First-principles data

ligand-exchange pathway from SnH₃Cl + SiH₄ to SnH₄ + SiH₃Cl in the gas phase / PBE0-D3(BJ)//ωB97X-D3(BJ) (remark: not checked against measurements) / activation enthalpy at 298 K (from separated reactants, singlet path) 141.7 kJ/mol
ligand-exchange pathway from NiCl₂ + SiH₂I₂ to NiClI + SiH₂ClI in the gas phase / PBE0-D3(BJ)//ωB97X-D3(BJ) (remark: not checked against measurements) / activation enthalpy at 298 K (from separated reactants, triplet path) -3.4 kJ/mol
ligand-exchange pathway from W(CH₃)₆ + Si₂H₆ to WH(CH₃)₅ + CH₃SiH₂SiH₃ in the gas phase / PW6B95-D3(BJ)//ωB97X-D3(BJ) (remark: not checked against measurements) / activation enthalpy at 298 K (from separated reactants, singlet path) 46.5 kJ/mol
gas-phase oxidative addition of CH₃CH₂I to RhCl₃ to form Rh(C₂H₅)Cl₃I / r2SCAN-D4//ωB97X-D3(BJ) (remark: the same calculation in ωB97M-V missed its lab check on activation energies; a ground state's spin is unsure; backside and radical paths weren't searched) / activation enthalpy at 298 K (from separated reactants, singlet path) -24.4 kJ/mol